Computed values

Compound & System & Functional & TS energy vs. gas-phase reactant [eV] & Transition-state destabilisation relative to the clean surface, both energies referenced to the gas (positive = less stable) [eV] \\
\hline
the reaction MoCl4* → MoCl3* + Cl* on Mo(110) precovered with 7.1 CH3 per nm² & 1.12 nm² cell & RPBE//rev-vdW-DF2 & 1.31 & 4.74 \\